Calculated properties

- otherwise bare InAs(110), reaction CH3* → CH3(g) (desorption of a radical) at a surface In atom, a neighbouring As bears nothing, 1.57 nm² cell: r2SCAN+rVV10 (remark: not checked against measurements) desorption energy, ΔE_des 1.03 eV